Calculated properties

When tetra-auricupride (AuCu) is calculated with PBE, the DOS within ~0.2 eV of EF is 0.296 states/eV per atom and the ⟨vF⟩ is 9.385 10⁵ m/s. We ran revPBE on the (110) surface of CoPt2Cu (Pmmm) (6.5 Å film) and found that its DOS within ~0.2 eV of EF is 1.012 states/eV per atom and its highest spin magnetic moment among all atomic sites is 2.033 Bohr magnetons. When the (110) surface of rock-salt ScS (Fm-3m) (10.9 Å film) is calculated with PBEsol, the DOS within ~0.2 eV of EF is 0.467 states/eV per atom. When the (10-10) surface of GeTe (P63/mmc) (11.0 Å film) is calculated with PBE (remark: doubtful), the DOS within ~0.2 eV of EF is 0.262 states/eV per atom. We ran PBE on the (110) surface plane of rock salt titanium(IV) carbide (19.9 Å film) and found that its DOS within ~0.2 eV of EF is 0.259 states/eV per atom. When the (010) surface of Hf2NiCu (Amm2) (8.1 Å film) is calculated with optB88-vdW, the DOS within ~0.2 eV of EF is 0.970 states/eV per atom. We ran PBE on a thin film exposing the (10-10) face of niobium(III) nitride (about 8 Å thick, with Hf for the outermost Nb) and found that its DOS within ~0.2 eV of EF is 0.374 states/eV per atom. We ran PBE on the (10-10) surface plane of manganese bismuthide (P63/mmc) (3.7 Å film) and found that its DOS within ~0.2 eV of EF is 0.488 states/eV per atom, its spin polarisation near the Fermi level is -43.43 % and its highest spin magnetic moment among all atomic sites is 3.515 Bohr magnetons. We ran vdW-DF-cx on the (001) surface plane of rock salt nickelous oxide (8.4 Å film) (remark: not the ground state) and found that its DOS within ~0.2 eV of EF is 0.814 states/eV per atom, its spin polarisation near the Fermi level is -10.51 % and its highest spin magnetic moment among all atomic sites is 1.323 Bohr magnetons. When a thin film exposing the (110) face of wolfram (about 13 Å thick) is calculated with r2SCAN, the DOS within ~0.2 eV of EF is 0.538 states/eV per atom. When the (010) surface plane of ZrGeSi (Fdd2) (9.1 Å film) is calculated with optB88-vdW, the DOS within ~0.2 eV of EF is 0.585 states/eV per atom. We ran LDA on the (001) surface plane of cobalt monoboride (Pnma) (3.9 Å film) and found that its DOS within ~0.2 eV of EF is 1.190 states/eV per atom. We ran MS2 on TiSnS2Se2 (P2/m) and found that its DOS within ~0.2 eV of EF is 0.188 states/eV per atom. When CsCl-type CoSi (Pm-3m) is calculated with LDA, the DOS within ~0.2 eV of EF is 0.995 states/eV per atom, the ⟨vF⟩ is 2.554 10⁵ m/s, the spin polarisation near the Fermi level is -36.18 % and the highest spin magnetic moment among all atomic sites is 0.289 Bohr magnetons. When ZnGeSb2 (P-4m2) is calculated with rev-vdW-DF2, the DOS within ~0.2 eV of EF is 0.436 states/eV per atom. When NbSSe (Pm) is calculated with PBE+rVV10L, the DOS within ~0.2 eV of EF is 0.787 states/eV per atom.